Calculated properties

| formula | space group | system | functional | remark | result |
|---|---|---|---|---|---|
| N-vacancy defect near the interface between Si3N4 and GaN(1-100) | - | 1.3 Å into the amorphous Si3N4 from interface 2, at a site bonded to 3 Si | HSE | one site in one model; the defect moves or rebonds away from this site; not converged with the cell's size; this method missed its lab check; includes rebonding | 1D configuration coordinate offset ΔQ, charge states +3/+1 12.4 amu^½ Å |
| alpha-quartz SiO2 | - | oxygen divacancy, net spin 1 μB at charge +1 and 0 μB at charge 0, in a metastable form at charge +1 | HSE | one charge is never the lowest (negative U) | mass-weighted lattice relaxation ΔQ between the +1 and 0 charge states 2.53 amu^½ Å; maximum atomic displacement between charge states +1 and 0 0.26 Å |
| hydrogen interstitial near the interface between orthorhombic HfO2(100) and amorphous SiO2 | - | 4.0 Å into the orthorhombic HfO2 from interface 2, bonded to 1 O at charge +1, bonded to 3 Hf at charge -1 | HSE | one site in one model; this method missed its lab check; includes rebonding | 1D configuration coordinate offset ΔQ, charge states +1/-1 8.4 amu^½ Å |
| wurtzite ZnO | P6_3mc | defect pair of Ga on the Zn site and a Zn vacancy defect, net spin 1 μB at charge 0 and 0 μB at charge -1 | DD-r2SCAN | - | mass-weighted lattice relaxation ΔQ between the 0 and -1 charge states 2.58 amu^½ Å; maximum atomic displacement between charge states 0 and -1 0.17 Å |
| rutile SnO2 | - | Sc on the Sn site, net spin 2 μB at charge +1 and 1 μB at charge 0 | r²SCAN | a lower electronic state was found; one charge would lose its carrier to a band; depends on the cell's size | mass-weighted lattice relaxation ΔQ between the +1 and 0 charge states 0.55 amu^½ Å; maximum atomic displacement between charge states +1 and 0 0.02 Å |
| α-Al2O3 | - | defect pair of La on the Al site and an O vacancy defect, net spin 1 μB at charge +3 and 0 μB at charge +2 | HSE | - | mass-weighted lattice relaxation ΔQ between the +3 and +2 charge states 1.61 amu^½ Å; maximum atomic displacement between charge states +3 and +2 0.16 Å |
| MgO (magnesium oxide) | Fm-3m | vanadium on the Mg site, net spin 0 μB at charge +3 and 1 μB at charge +2 | HISS | - | mass-weighted lattice relaxation ΔQ between the +3 and +2 charge states 1.12 amu^½ Å; maximum atomic displacement between charge states +3 and +2 0.10 Å |
| monoclinic HfO2 | P2_1/c | defect pair of S on the O site and an O vacancy defect, on the O site with 3 Hf neighbours at a mean 2.08 Å and the O site with 3 Hf neighbours at a mean 2.08 Å, net spin 1 μB at charge +3 and 0 μB at charge +2, in a metastable form at charge +2 | HISS | it has rearranged away from the named sites; one charge is never the lowest (negative U) | mass-weighted lattice relaxation ΔQ between the +3 and +2 charge states 2.93 amu^½ Å; maximum atomic displacement between charge states +3 and +2 0.26 Å |